Computed values

1. monoclinic Cu4Sr3BaSb4 (space group #12): HISS excess enthalpy over a mechanical mixture of P63/mmc BaCuSb and P63/mmc SrCuSb 4.466 meV atom⁻¹